First-principles data

formula; space group; theory; reflectance (λ = 450 nm) [%]; reflectance (λ = 550 nm) [%]; reflectance (λ = 633 nm) [%]; reflectance (λ = 650 nm) [%]
Nb14WPt; Cmmm; r²SCAN; 57; 61; 64; 65
IrScGe; Pnma, no. 62; r²SCAN; 45; 45; 47; 47
ZnRhScY; F-43m, no. 216; r²SCAN; 39; 34; 39; 40
Ag5Sb3; Cmmm; r²SCAN; 60; 65; 68; 69
Al3TiC3; P63/mmc, no. 194; r²SCAN; 26; 28; 32; 32
Ta5Nb4Rh; P4/mmm; r²SCAN; 49; 56; 65; 67
Pd6YAs4; P-6m2, no. 187; r²SCAN; 42; 43; 50; 52
Au2La3Ca; Pmc21, no. 26; r²SCAN; 52; 59; 63; 63